Calculated properties

Ag2HgOSeSiTe2 in Cm by SevenNet-0 (machine-learned potential) => Voigt–Reuss–Hill shear modulus 7.28 GPa, isotropic Young's modulus in the Voigt–Reuss–Hill (VRH) scheme 20.00 GPa, highest zone-center phonon frequency of the computed cell 842.8 1/cm, excess enthalpy over a mechanical mixture of Cm Ag2HgSiOTe3 and Cm Ag2HgSiOSe3 -7.176 meV per atom, Poisson's ratio (Hill) 0.373, longitudinal sound velocity vl (polycrystalline) 2.418 km s⁻¹
YHfSb in P4/nmm by PET-OMat-S (machine-learned potential) => Voigt–Reuss–Hill shear modulus 36.27 GPa, isotropic Young's modulus in the Voigt–Reuss–Hill (VRH) scheme 94.50 GPa, single-crystal elastic constant C11 103.6 GPa, single-crystal elastic constant C12 76.24 GPa, single-crystal elastic constant C13 52.77 GPa, single-crystal elastic constant C33 149.6 GPa